crystal & space group & system & functional & remark & result \\
\hline
trigonal SrRhO6At & P312 & (11-20) slab, 5.4 Å film & SCAN & - & ionization potential (IP) 5.48 eV \\
monoclinic Rb3LaCl6 & C2/m & (010) slab, 12.0 Å film & AM05 & doubtful: it includes the strain energy of another functional's geometry & surface energy 0.16 J m-2 \\
hexagonal Sc5Si3 & P6_3/mcm & Fe substituting for Si, 1 in 12 & r2SCAN meta-GGA & - & electronic density of states near the Fermi level (within about 0.4 eV) 0.645 states/eV per atom \\
tetragonal CoPtCuAl5 & P4mm & (110) slab, 10.0 Å film & HSE06 hybrid DFT & doubtful & work function 4.69 eV \\
Pd3MnPtNi7 & Pmm2 & - & PBEsol+DMFT & - & largest screened d-shell local moment in the paramagnetic phase 3.765 μB; max. instantaneous d moment 3.890 μB \\
tetragonal Hf3Ti4N7 & I4mm & Zr substituting for Ti (site 4 of 4), 12.5% Zr & WC & - & electronic density of states near the Fermi level (within about 0.4 eV) 0.388 states/eV per atom \\
tetragonal Y3CBi & P4/mbm & - & r2SCAN meta-GGA & - & a-axis length 6.936 Å; unit-cell parameter c 4.935 Å; calculated density 6.823 g/cm³; ⟨dNN⟩ 2.635 Å; smallest interatomic separation 2.464 Å \\
triclinic TiTaPtS6 & P1 & - & r2SCAN+D3(BJ) & - & calculated density 5.853 g/cm³; ⟨dNN⟩ 2.380 Å; avg. distance from Ti to its 6 NNs 2.449 Å \\
tetragonal Ba4NaAgLi2Te4F4 & I-42m & - & PET-MAD-S 1.6 (machine-learned potential) & - & volume per atom 25.6 Å³/atom \\
rhombohedral Fe4GaGe3 & R3 & neutral Fe vacancy defect (next to 6 Fe, 2 Ga and 5 Ge), 32-atom cell & DFT (PBEsol) & - & electronic density of states near the Fermi level (within about 0.4 eV) 0.840 states/eV per atom; spin polarization near EF -49.50 %; total magnetic moment per cell 18.29 μB; maximum local spin moment 1.666 μB \\
rhombohedral SrS2O6 & R3 & two-dimensional (2D) nanosheet, 2 layers & SevenNet-0+D3(BJ) (machine-learned potential) & - & cleaving energy 0.11 J m-2 \\
WO2F2 & Cc & sheet, 2 layers & r2SCAN+rVV10 & - & ionization potential (IP) 9.18 eV \\